Computed values

| Crystal | Space group | Case | Theory | Remark | Result |
|---|---|---|---|---|---|
| trigonal ordered Ga0.75Al0.25Se0.5S0.5 | P3m1, #156 | +2.4% uniaxial strain parallel to [1-100] | rev-vdW-DF2 | - | volume 23.6 Å3/atom |
| orthorhombic Ta6VFe | Cmmm, #65 | - | optPBE-vdW | doubtful: it includes the strain energy of another functional's geometry | total-energy difference E − E(ordered I4/mmm) -10.56 meV per atom |
| La4CoBiSb | Amm2 | - | r2SCAN+rVV10 | - | volume 29.8 Å3/atom |
| gamma-SeO2 | - | under biaxial strain of -3% in the (001) plane, other dimensions fixed | HSEsol | - | calculated VBM–CBM gap 5.13 eV |
| cubic KFeO3 | Pm-3m, #221 | constrained to the KOsO3 lattice | LAK | - | density of states N(E) averaged over approximately E_F ± 0.2 eV 0.429 states/eV per atom; spin polarization near E_F -52.47 %; maximum spin magnetic moment on a single atom 3.319 Bohr magnetons |
| tetragonal Y4AuZn | P4/mmm, #123 | - | MACE-MPA-0 (machine-learned potential) | - | volume 26.9 Å3/atom |
| monoclinic ordered CdGeP0.5As1.5 | C2, #5 | - | SevenNet-l3i5 (machine-learned potential) | - | heat of formation -0.10 eV/atom |
| rhombohedral TiSe2 | R-3m, #166 | pressure: 8 GPa | rev-vdW-DF2 | - | density of states N(E) averaged over approximately E_F ± 0.2 eV 0.357 states/eV per atom; mean carrier speed at the Fermi energy 5.050 10⁵ m/s |
| tetragonal BaCoGa6 | P4/mmm, #123 | - | SevenNet-l3i5 (machine-learned potential) | - | volume 19.7 Å3/atom |
| triclinic AlAsSSe3 | P1, #1 | +1.6% uniaxial strain parallel to [010] | OFR2 | - | volume 26.1 Å3/atom |
| monoclinic WSn2S4Se2 | C2/m, #12 | - | r2SCAN+rVV10 | - | volume 22.8 Å3/atom |
| orthorhombic In3BAs4 | Amm2, #38 | - | DFT (r2SCAN) | - | volume 24.5 Å3/atom |